With TM, we obtain for Pb incorporated on the Al sublattice (Pb_Al) in B2 IrAl (space group Pm-3m) (3.12% Pb substitution) a DOS within ~0.4 eV of EF of 0.401 states/eV per atom.
Calculations on La2Ru2Ir2AsP3 (space group C2) with rVV10+SOC yield a DOS within ~0.4 eV of EF of 0.537 states/eV per atom and an enthalpy of mixing ΔH_mix from the I-4m2 end members LaRuIrAs2 and LaRuIrP2 of -2.043 meV atom⁻¹.
With PBEsol, we obtain for Sc2Cu2Bi (space group P4/mbm) a DOS within ~0.4 eV of EF of 0.555 states/eV per atom.
Calculations on a neutral Al vacancy (site 1 of 2) in Co4GaAl3 (space group Pmmm) (32-atom cell) with LDA yield a DOS within ~0.4 eV of EF of 0.468 states/eV per atom.
With LDA, we obtain for Sc4Zn6SiGe (space group Fmm2) a DOS within ~0.4 eV of EF of 0.546 states/eV per atom.
Calculations on Zn incorporated on the Cu sublattice (Zn_Cu) in PdCu4In (space group F-43m) (1 out of 16) with HSE06 yield a DOS within ~0.4 eV of EF of 0.273 states/eV per atom.
With HSE06, we obtain for Hf incorporated on the Bi sublattice (Hf_Bi) in Y2BiO2 (space group I4/mmm) (1 out of 5) a DOS within ~0.4 eV of EF of 0.060 states/eV per atom.
Calculations on Cu incorporated on the Ti sublattice (Cu_Ti) in TiS (space group P-6m2) (1 out of 18) with r2SCAN+rVV10+SOC yield a DOS within ~0.4 eV of EF of 0.391 states/eV per atom.
Calculations on Ag14MnAu (space group P-1) with PBEsol yield a DOS within ~0.4 eV of EF of 0.312 states/eV per atom, a spin polarisation near the Fermi level of -16.20 %, a max. atomic spin moment ms of 4.119 μ_B and an enthalpy of mixing ΔH_mix from the C2/m end members Ag7Au and Ag7Mn of -7.921 meV atom⁻¹.
Calculations on Sb substituting for Pt in 1T-PtSe2 (space group P-3m1) (1 in 9) with r2SCAN+D3(BJ) yield a DOS within ~0.4 eV of EF of 0.256 states/eV per atom.
With LDA, we obtain for In incorporated on the Mo sublattice (In_Mo) in NbMoS2Se2 (space group P-6m2) (1 out of 4) (remark: doubtful: the cells may differ in a second way, such as a distortion that only some of them made, so their differences needn't come from the stated change) a DOS within ~0.4 eV of EF of 0.679 states/eV per atom.
With r2SCAN, we obtain for a neutral Ga vacancy defect (Vac_Ga) (5-fold site) in Hf3Cu6Ga5 (space group C2/m) (28-atom host supercell) a DOS within ~0.4 eV of EF of 0.418 states/eV per atom.
Calculations on Pt8GaCu7 (space group P2/m) (pair in the far arrangement) with PBEsol yield a DOS within ~0.4 eV of EF of 0.497 states/eV per atom.
Calculations on Hf3Ti4CN6 (space group R3m) with r2SCAN+D3(BJ) yield a DOS within ~0.4 eV of EF of 0.343 states/eV per atom.
With r2SCAN, we obtain for Rh6CrReAs8 (space group Cm) a DOS within ~0.4 eV of EF of 0.376 states/eV per atom, a spin polarisation near the Fermi level of -11.64 % and a max. atomic spin moment ms of 2.428 μ_B.
Calculations on ZrPtZn2 (space group F-43m) with BEEF-vdW yield a DOS within ~0.4 eV of EF of 0.410 states/eV per atom.
With HSE06, we obtain for Tl incorporated on the Ga sublattice (Tl_Ga) in TaZn2Ga4 (space group I4/mmm) (1 out of 16) a DOS within ~0.4 eV of EF of 0.307 states/eV per atom.
With MS-B86bl, we obtain for Fe incorporated on the Nb sublattice (Fe_Nb) in Ta2NbO6 (space group P42/mnm) (1 out of 4) (remark: doubtful: the cells may be in different spin or electronic states, so their differences needn't come from the stated change) a DOS within ~0.4 eV of EF of 0.235 states/eV per atom.
With r2SCAN, we obtain for a neutral Li interstitial (Li_i) in Sn4S4Se3Te (space group Pm) (24-atom host supercell) a DOS within ~0.4 eV of EF of 0.173 states/eV per atom.
Calculations on TiV3N4 (space group Pm-3m) with SCAN yield a DOS within ~0.4 eV of EF of 0.738 states/eV per atom.
With HSE06, we obtain for a neutral O interstitial (O_i) in Sr3Au4Cu2 (space group C2/m) (27-atom host supercell) a DOS within ~0.4 eV of EF of 0.283 states/eV per atom.
With LDA, we obtain for neutral antisite Pt on the Zr sublattice (Pt_Zr) in Zr4PtSi (space group P4/mcc) (24-atom host supercell) a DOS within ~0.4 eV of EF of 0.948 states/eV per atom.
Calculations on SrAuP (space group P-6m2) with LDA yield a DOS within ~0.4 eV of EF of 0.236 states/eV per atom.
With MS-B86bl, we obtain for Sn3Ge2Si7 (space group Cm) (remark: doubtful: the average over energy may be far from the value at the Fermi level itself, and can even change the other way) a DOS within ~0.4 eV of EF of 0.088 states/eV per atom.
With OFR2, we obtain for Ta4Te3S5 (space group Pm) a DOS within ~0.4 eV of EF of 0.558 states/eV per atom.
Calculations on ZrTi2NiSi4 (space group Pm) with PBEsol (remark: doubtful: the average over energy may be far from the value at the Fermi level itself, and can even change the other way) yield a DOS within ~0.4 eV of EF of 0.589 states/eV per atom.
With rev-vdW-DF2, we obtain for Ni incorporated on the Ta sublattice (Ni_Ta) (site 2 of 2) in 6R-TaS2 (1 out of 8) a DOS within ~0.4 eV of EF of 0.419 states/eV per atom.
Calculations on a neutral Cu vacancy defect (Vac_Cu) (10-fold site) in LaNiCu2 (space group R3m) (32-atom host supercell) with HSE06 yield a DOS within ~0.4 eV of EF of 0.441 states/eV per atom.
Calculations on Si incorporated on the Mo sublattice (Si_Mo) in Mo2Ga2C (space group P63/mmc) (1 out of 16) with HSEsol yield a DOS within ~0.4 eV of EF of 0.316 states/eV per atom.
With r2SCAN, we obtain for a neutral Ga self-interstitial (Ga_i) in YCo3Ga2 (space group P6/mmm) (36-atom host supercell) a DOS within ~0.4 eV of EF of 0.740 states/eV per atom.
With mBEEF, we obtain for Tl substituting for Al (4-fold site) in La2Pd4ZnAl3 (space group C222) (1 in 9) a DOS within ~0.4 eV of EF of 0.640 states/eV per atom.
Calculations on HfZr5N6 (space group P-6m2) with HSE06 yield a DOS within ~0.4 eV of EF of 0.190 states/eV per atom.